Computed values

Compound	Symmetry	Case	observed	Theory	Result
Tc2Rh3	#166	-	-	r²SCAN	density 12.04 g/cm³; energy above competing phases 99 meV/atom; cohesive energy 5.86 eV/atom; states at Fermi level 1.27 per eV per atom
K3GaO3	C2/m	-	-	r²SCAN	density 3.15 g/cm³; energy above competing phases -34 meV/atom; cohesive energy 3.76 eV/atom
BaSnV2O8	C2/m	-	-	r²SCAN	density 4.24 g/cm³; energy above competing phases -8 meV/atom; cohesive energy 5.72 eV/atom
AgAlTe2	P-4m2	-	-	r²SCAN	density 5.27 g/cm³; energy above competing phases 30 meV/atom; cohesive energy 3.16 eV/atom
Cs2MgHgBr6	Fm-3m	-	-	r2SCAN+rVV10	density 4.97 g/cm³; energy above competing phases 36 meV/atom; cohesive energy 2.81 eV/atom
PbI2	#227	-	PbI2 (P-3m1): cohesive energy 1.97 eV per atom; PbI2 (hexagonal, layered, P-3m1): density 6.2 g/cm³	r2SCAN+rVV10	density 5.94 g/cm³; energy above competing phases -729 meV/atom; cohesive energy 2.73 eV/atom
SrP	#189	-	-	r2SCAN+rVV10	density 3.50 g/cm³; energy above competing phases -19 meV/atom; cohesive energy 4.00 eV/atom
Ca2CuO3	#71	-	density 4.28 g/cm³ (single crystal, directly measured density)	rev-vdW-DF2	density 4.26 g/cm³
Sc2Cr3Si4	Pnma	no spin	-	r²SCAN	density 4.75 g/cm³; cohesive energy 4.62 eV/atom; states at Fermi level 0.341 per eV per atom
Li2SiS3	#36	-	density 1.97 g/cm³ (equilibrium orthorhombic, calculated from lattice parameters)	r2SCAN+rVV10	density 1.98 g/cm³; energy above competing phases -14 meV/atom; cohesive energy 4.09 eV/atom
PrPdIn5	#123	-	-	r2SCAN+rVV10	density 8.16 g/cm³; energy above competing phases 0 meV/atom; states at Fermi level 0.38 per eV per atom
Na2MgO2	#62	-	-	r²SCAN	density 2.66 g/cm³; energy above competing phases 71 meV/atom; cohesive energy 3.84 eV/atom